Simulation summary

According to r2SCAN+rVV10, the reaction Ru(EtCp)2 → C14H17Ru* + H* (by C-H scission; Ru(EtCp)2 = bis(ethylcyclopentadienyl)ruthenium) at a full inhibitor layer of butylphosphonic acid (bound by BuPO3H2 + OH* → PC4H10O3* + H2O; 3.8 per nm²) on disordered RuO2 layer on Ru(0001), with 3.8 OH per nm² (a model of ruthenium's native oxide) (1.57 nm² periodic slab model) (remark: one patch of a glass that a learned potential made) has a TS bond length of the reacting H–O pair of 1.34 Å, a TS bond length of the reacting C–H pair of 2.06 Å and a TS bond length of the reacting C–Ru pair of 2.05 Å. At the transition-state theory on ωB97M-V//r2SCAN+rVV10 level, the reaction Ru(C5H5)(CO)2* + H2 → RuH(C5H5)(CO)2* + H* (with that H on an atom that held the fragment) on amorphous TiO2 with 4.1 OH per nm², carrying the product of O-H* + RuCpEt(CO)2 → O-Ru(C5H5)(CO)2* + C2H6 (1.46 nm² cell, gas at 10 Pa) (remark: not checked against measurements; a by-product's leaving isn't counted; a product has no bond to the surface, and might desorb; one patch of a glass that a learned potential made; other bonds change too; the product can fall back, so it assumes a further step that takes 1 s) shows a log10 of the net turnover frequency in s⁻¹ at 150 °C, neglecting competing reactions of -10.8, a log10 of the net turnover frequency in s⁻¹ at 250 °C, neglecting competing reactions of -8.0, a log10 of the net turnover frequency in s⁻¹ at 350 °C, neglecting competing reactions of -6.3 and a log10 of the net turnover frequency in s⁻¹ at 450 °C, neglecting competing reactions of -6.2. According to rev-vdW-DF2//r2SCAN+rVV10, the reaction OMe* + HfCl4 → Cl* + HfCl3(OMe) on α-cristobalite SiO2(101) slab terminated with OCH3 at 4.9 groups/nm² (1.63 nm² periodic slab model) (remark: r2SCAN+rVV10 missed its lab check on barriers) has a barrier height measured from the adsorbed state of 1.30 eV and a transition-state energy referenced to the reactants at infinite separation of 0.56 eV. According to transition-state theory on HSE06-D3(BJ)//r2SCAN+rVV10, the reaction O-H* + GaCl3 → O-GaCl2* + HCl at a full inhibitor layer of aniline (bound by aniline + OH* → C6H6N* + H2O; 4.5 per nm²) on amorphous Al2O3 with 7.2 OH per nm² (1.11 nm² cell, gas at 10 Pa) (remark: not checked against measurements; from a constrained structure, not a true saddle; one patch of a glass that a learned potential made; the slab has a lower form; the top may be a constrained point on the way into the layer; with estimated vibrations) has an Arrhenius parameter Ea for the rate constant from the adsorbed state at 250 °C of 1.56 eV, a decadic logarithm of the rate coefficient in s⁻¹ for reaction out of the adsorbed state at 250 °C of -1.9, a log kb (base 10, backward reaction, s⁻¹) at 250 °C of 1.1 and a log10 γ (γ = reaction probability per collision) at 250 °C of -15.6. At the transition-state theory on r2SCAN+rVV10 level, the reaction Ru(tmm)(CO)3 → Ru(tmm)(CO)2* + CO* (Ru(tmm)(CO)3 = tricarbonyl(trimethylenemethane)ruthenium) at a full inhibitor layer of 1,2,4-triazole (bound by triazole → C2H2N3* + ½ H2; 5.4 per nm²) on bare (111) face of copper (surface cell area 1.48 nm², p = 10 Pa) (remark: not checked against measurements; a spectator ligand has slipped on or left its metal; the inhibitors move aside, over an unknown barrier; with estimated vibrations) shows a log10 of the net turnover frequency in s⁻¹ at 150 °C, neglecting competing reactions of -22.0, a log10 of the net turnover frequency in s⁻¹ at 250 °C, neglecting competing reactions of -18.0 and a log10 of the net turnover frequency in s⁻¹ at 350 °C, neglecting competing reactions of -15.2. According to transition-state theory on optB88-vdW//r2SCAN+rVV10, the reaction SiH3(NSi2H6) → SiH2(NSi2H6)* + H* at a full inhibitor layer of aniline (bound by aniline → C6H6N* + ½ H2; 2.7 per nm²) on bare (110) face of tungsten (surface cell area 1.48 nm², p = 10 Pa) (remark: not checked against measurements; from a constrained structure, not a true saddle; the inhibitors move aside, over an unknown barrier; the rate leaves out the wait in a deeper state, so may be far too fast; the top may be a constrained point on the way into the layer; with estimated vibrations) has an Arrhenius parameter Ea for the rate constant from the adsorbed state at 250 °C of 0.37 eV, a decadic logarithm of the rate coefficient in s⁻¹ for reaction out of the adsorbed state at 250 °C of 8.5, a log kb (base 10, backward reaction, s⁻¹) at 250 °C of -0.2 and a log10 γ (γ = reaction probability per collision) at 250 °C of -1.1. According to transition-state theory on HSE06-D3(BJ)//r2SCAN+rVV10, the reaction O-[C3H9Si]* + ZrCp(NMe2)3 → O-Zr(C5H5)(NMe2)2* + [C3H9Si]NMe2 (ZrCp(NMe2)3 = (cyclopentadienyl)tris(dimethylamido)zirconium) at a full inhibitor layer of (dimethylamino)trimethylsilane (bound by SiMe3(NMe2) + H* → SiC3H9* + C2H7N; 2.5 per nm²) on amorphous HfO2 with 6.7 OH per nm² (1.19 nm² cell, gas at 10 Pa) (remark: not checked against measurements; a higher saddle may lie on the way; a spectator ligand has slipped on or left its metal; from a constrained structure, not a true saddle; one patch of a glass that a learned potential made; with estimated vibrations) has a log10 of the net turnover frequency in s⁻¹ at 150 °C, neglecting competing reactions of -31.9, a log10 of the net turnover frequency in s⁻¹ at 250 °C, neglecting competing reactions of -26.8 and a log10 of the net turnover frequency in s⁻¹ at 350 °C, neglecting competing reactions of -23.4. According to rev-vdW-DF2//r2SCAN+rVV10, the reaction Ru(EtCp)2 → C14H17Ru* + H* (by C-H scission; Ru(EtCp)2 = bis(ethylcyclopentadienyl)ruthenium) at a full inhibitor layer of aniline (bound by aniline → C6H6N* + ½ H2; 3.0 per nm²) on bare Rh(111) (0.99 nm² cell) (remark: not checked against measurements; crowded by its periodic images; its electronic state is in doubt; r2SCAN+rVV10's magnetism here may be an artefact) has a barrier height measured from the adsorbed state of 1.93 eV. According to ωB97M-V//r2SCAN+rVV10, bis(cyclopentadienyl)ruthenium adsorbed on β-Si3N4(0001) with Cl and NH coverages of 6.0 and 6.0 nm⁻² (1.50 nm² periodic slab model) (remark: not checked against measurements) has an E_ads of the molecule (negative = bound) of -0.52 eV. At the transition-state theory on HSE06-D3(BJ)//r2SCAN+rVV10 level, the reaction [C4H9S]* + HfCl4 → Cl* + [C4H9S]HfCl3 at a full inhibitor layer of butanethiol (bound by BuSH + OH* → C4H9S* + H2O; 5.7 per nm²), less one molecule per cell, on Co native oxide surface model: wurtzite CoO(0001), 5.7 OH/nm², all bridging (surface cell area 1.40 nm², p = 10 Pa) (remark: not checked against measurements; from a constrained structure, not a true saddle; the constraint may raise the top; the products lie above the transition state; with estimated vibrations) shows a log10 of the net turnover frequency in s⁻¹ at 350 °C, neglecting competing reactions of -3.0. At the r2SCAN+rVV10 level, the reaction MoOCl4 → MoOCl3* + Cl* on bare (10-10) face of ruthenium (0.92 nm² periodic slab model) (remark: this method missed its lab check on barriers; a bond of the adsorbed molecule is much longer than in the gas; other bonds change too; r2SCAN+rVV10's magnetism here may be an artefact) shows a barrier height measured from the adsorbed state of 0.18 eV. According to rev-vdW-DF2//r2SCAN+rVV10, the reaction [C4H7O]* + Ru(tmm)(CO)3 → [C4H7O]Ru(tmm)(CO)2* + CO (Ru(tmm)(CO)3 = tricarbonyl(trimethylenemethane)ruthenium) at a full inhibitor layer of butanal (bound by butanal → C4H7O* + ½ H2; 6.1 per nm²), less one molecule per cell, on bare (0001) face of cobalt (1.47 nm² periodic slab model) (remark: not checked against measurements; a structure isn't fully relaxed; from a constrained structure, not a true saddle; the reference layer relaxed to a lower form) has a transition-state energy referenced to the reactants at infinite separation of 3.96 eV and a barrier height measured from the adsorbed state of 4.28 eV.